LiWP2O7 (P21) by HSE06 => calculated VBM–CBM gap 3.39 eV
PbReO4Cl (C2/m) by HSE06 => calculated VBM–CBM gap 4.03 eV
MnO2 (P42/m) by HSE06 => calculated VBM–CBM gap 3.17 eV; vs experimental value: MnO2 (β, P42/mnm): band gap 0.26 eV
KAlS4 (P-1) by HSE06 => calculated VBM–CBM gap 2.79 eV
Sc(ClO4)2(OH)·H2O (P21/c) by r²SCAN+rVV10 => calculated VBM–CBM gap 5.05 eV
Bi8Rh8O27 (R3m) by HSE06 => calculated VBM–CBM gap 0.00 eV
MnTi(SO4)3 (R3c) by HSE06 => calculated VBM–CBM gap 2.87 eV
La2FeAuN (P4/mmm) by HSE06 => calculated VBM–CBM gap 0.00 eV